First-principles data

Crystal	System	Functional	Remark	Mean inverse phonon lifetime at 2 THz from defect-induced force-constant changes alone [ns⁻¹]	Mean inverse phonon lifetime at 3 THz from defect-induced force-constant changes alone [ns⁻¹]	Mean inverse phonon lifetime at 4 THz from defect-induced force-constant changes alone [ns⁻¹]	Mean inverse phonon lifetime at 6 THz from defect-induced force-constant changes alone [ns⁻¹]	Mean inverse phonon lifetime at 8 THz from defect-induced force-constant changes alone [ns⁻¹]	Mean inverse phonon lifetime at 12 THz from defect-induced force-constant changes alone [ns⁻¹]
3C-silicon carbide	gadolinium at the silicon position, charge state -1, free-carrier scattering neglected, defect concentration 1 × 10²⁰ cm⁻³	HSE06 (partly with r²SCAN force constants) + T-matrix and Boltzmann transport	the same calculation in r2SCAN missed its lab check on dopants that give free carriers; the defect's scattering is probably a little low; from a small supercell, whose images affect the defect strongly	0.48	3.0	16	300	150	44